Simulation summary

cesium zirconium chloride (Cs2ZrCl6) (space group #164)
functional: DFT-r2SCAN
formation energy from the elements: -2.33 eV per atom
experiment: Cs2ZrCl6 (Fm-3m): formation enthalpy -1992 kJ/mol (298 K)

tantalum pentoxide (Ta2O5) (space group #65), under biaxial strain of +2% in the (001) plane
functional: DFT-HSE06
calculated VBM–CBM gap: 3.58 eV
experiment: unstrained Ta2O5 (phase not stated): band gap 3.9 eV

hcp ruthenium, +1% strain applied along the [1-100] axis
functional: AM05
N(E) within ~0.2 eV of E_F: 0.771 states/eV per atom
mean Fermi speed: 6.696 10⁵ m/s
energy relative to the unstrained structure: 2.204 meV atom⁻¹
uniaxial stress (tension positive): 5.418 GPa

Ge6STe5 (space group #164)
functional: MN15-L
calculated VBM–CBM gap: 0.33 eV

Hf3AgGa2 (space group #123)
functional: r2SCAN+D3(BJ)
mean atomic volume: 18.1 Å^3/atom

Na4AgI5 (space group #71)
functional: DFT-PBEsol
lowest optical phonon frequency at Γ (imaginary shown as negative): -25.89 cm⁻¹

BVO4 (space group #141)
functional: PET-MAD-S 1.6 (machine-learned potential)
bulk modulus K: 258 GPa

Mg3BeN2O (space group #123)
functional: DFT-PBEsol
lowest optical phonon frequency at Γ (imaginary shown as negative): 179.1 cm⁻¹
relative permittivity ε_r (electronic contribution, averaged over directions): 4.787
isotropic average of the lattice thermal conductivity tensor at 300 K: 17.65 W/(m K)
lattice thermal conductivity perpendicular to the c axis at 300 K: 20.94 W/(m K)
c-axis κ_lat at 300 K: 11.07 W/(m K)
isotropic average of the lattice thermal conductivity tensor at 300 K in the absence of isotopic disorder: 18.45 W/(m K)

KLaSrF6 (space group #143)
functional: PET-MAD-S 1.6 (machine-learned potential)
remark: doubtful
mean atomic volume: 15.2 Å^3/atom

ScTiZr6Cu4 (space group I4mm), -1.2% biaxial strain in the (001) plane
functional: SevenNet-l3i5 (machine-learned potential)
remark: without LO-TO splitting
top zone-centre optical mode: 209 cm⁻¹

MgHfGeO5 (space group #36)
functional: DFT-r2SCAN
average bond length from Hf to its 6 closest atoms: 2.079 Å

LiZn2AlS4 (space group #121)
functional: PET-MAD-S 1.6+D3(BJ) (machine-learned potential)
lowest optical phonon frequency at Γ (imaginary shown as negative): 102.0 cm⁻¹

Al2TeSSe (space group #9), lattice parameters set to Ga2TeSSe values
functional: SCAN0
calculated VBM–CBM gap: 4.23 eV

SrMgZnAl (space group F-43m), at 1.5 GPa
functional: PET-OMAD-S (machine-learned potential)
lowest optical phonon frequency at Γ (imaginary shown as negative): 105.1 cm⁻¹

Rb2Cs2ThO4 (space group C2/m)
functional: DFT-PBEsol
elastic Debye temperature θ_D: 162.0 K

Ga6SbAs5 (space group #8)
functional: DFT-PBEsol
formation energy from the elements: -0.15 eV per atom

ZrWCoSi2 (space group #119), under biaxial strain of -3% in the (110) plane
functional: DFT-r2SCAN
N(E) within ~0.2 eV of E_F: 0.603 states/eV per atom
near-E_F spin polarization: -19.47 %
largest local spin magnetic moment μ_spin: 1.413 μ_B
energy relative to the unstrained structure: 33.60 meV atom⁻¹
mean in-plane stress σ_∥ (positive = tensile): -11.92 GPa

SrCd2AgZn (space group Fmm2)
functional: DFT-HSE06
calculated VBM–CBM gap: 0.00 eV

RbCsSe (space group #129)
functional: DFT-PBEsol
lowest optical phonon frequency at Γ (imaginary shown as negative): 14.40 cm⁻¹
relative permittivity ε_r (electronic contribution, averaged over directions): 4.099
long-wavelength index of refraction (isotropic average): 2.025

Ge3Si2C3 (space group #42)
functional: r2SCAN+SOC
mean atomic volume: 13.4 Å^3/atom

ordered Hf0.5Zr0.5Ti4Mn (space group #2)
functional: DFT-r2SCAN
crystallographic density D_x: 6.312 g/cm^3
mean nearest-neighbour (NN) spacing: 2.550 Å
unit cell dimension a: 5.302 Å
lattice parameter b: 5.485 Å
lattice constant c: 7.116 Å
average bond length from Zr to its 14 closest atoms: 3.015 Å

Ca3Ir2Au (space group P4/mmm)
functional: DFT-PBEsol
mean atomic volume: 20.0 Å^3/atom

ordered Hg0.2Cd0.8S0.4Se0.6 (space group #160)
functional: PET-OMat-S (machine-learned potential)
bulk modulus K: 47 GPa

zinc germanium phosphide (ZnGeP2) (space group #115), under biaxial strain of +3% in the (001) plane
functional: PET-MAD-S 1.6 (machine-learned potential)
energy relative to the unstrained structure: 12.98 meV atom⁻¹
mean in-plane stress σ_∥ (positive = tensile): 3.398 GPa